Computed values

Crystal & Symmetry & Method & Volume [Å³ per atom] \\
\hline
Sn$_2$Mn$_2$Li$_3$S$_8$ & No. 3 & r2SCAN & 22.9 \\